[PBEsol] FeCoPtNi in Pmmm, -0.5% uniaxial strain along [010] (remark: doubtful: the k-mesh, or the interpolation on it, may be too coarse): DOS within ~0.2 eV of E_F = 0.731 states/eV per atom, average band velocity magnitude at E_F = 3.654 10⁵ m/s, spin polarisation of the electronic states near the Fermi level = -39.21 %
[TPSS] Ta2Nb2VN5 in Imm2: DOS within ~0.2 eV of E_F = 0.407 states/eV per atom
[PBEsol] NiAuCu2In2 in P3m1: DOS within ~0.2 eV of E_F = 0.293 states/eV per atom
[WC] L11 NiCu (remark: doubtful): DOS within ~0.2 eV of E_F = 0.845 states/eV per atom, spin polarisation of the electronic states near the Fermi level = -22.15 %, largest local magnetic moment (spin contribution) = 0.179 μ_B
[r2SCAN+D3(BJ)] NbPtS4 in P-3m1: DOS within ~0.2 eV of E_F = 0.366 states/eV per atom
[rSCAN] PtReS2Se2 in P3m1: DOS within ~0.2 eV of E_F = 0.781 states/eV per atom
[LDA] ZrReS4 in P-6m2: DOS within ~0.2 eV of E_F = 0.595 states/eV per atom
[optB88-vdW] Rb2CdHfSe4 in P-6m2, (0001) biaxial strain, ε_∥ = +1.5%, ε_⊥ = 0 (remark: doubtful): DOS within ~0.2 eV of E_F = 0.576 states/eV per atom
[rev-vdW-DF2] VWS2Se2 in P3m1: DOS within ~0.2 eV of E_F = 0.320 states/eV per atom, spin polarisation of the electronic states near the Fermi level = -34.48 %, largest local magnetic moment (spin contribution) = 0.717 μ_B
[PBEsol] TiMoCo6 in P-6m2: DOS within ~0.2 eV of E_F = 0.895 states/eV per atom
[PBEsol] PbGe7 in P3m1, +3.6% uniaxial strain along [1-100]: DOS within ~0.2 eV of E_F = 0.150 states/eV per atom
[PBEsol] CsCl-type CaHg: DOS within ~0.2 eV of E_F = 0.560 states/eV per atom, average band velocity magnitude at E_F = 7.956 10⁵ m/s, isotropic shear modulus μ (Hill approximation) = 23.17 GPa, VRH Young's modulus = 58.73 GPa, c11 = 61.35 GPa, c12 = 32.40 GPa
[RPBE+D3] ZnSiN2 in P-6m2: DOS within ~0.2 eV of E_F = 0.273 states/eV per atom, average band velocity magnitude at E_F = 5.078 10⁵ m/s
[vdW-DF2] RuO2 in P42/mnm: DOS within ~0.2 eV of E_F = 0.584 states/eV per atom
[PBEsol] L12 Au3Ni in Pm-3m, under 2 GPa pressure (remark: doubtful): DOS within ~0.2 eV of E_F = 0.600 states/eV per atom
[PBE] Ca2BiTaO6 in P4/mmm (remark: doubtful): DOS within ~0.2 eV of E_F = 0.106 states/eV per atom